We ran DFT (PBEsol) on substitutional Bi on the Sn site (site 2 of 2) in tetragonal CaLaRu2Sn2 (P4mm, tetragonal) (1 out of 8) and found that its density of states N(E) averaged over approximately EF ± 0.4 eV is 0.618 states/eV per atom.